Crystal & Symmetry & Theory & Mean distance from Ta to its 12 nearest neighbours [Å] \\
\hline
TaNb3Pt4 & Fmm2 & r²SCAN & 2.847 \\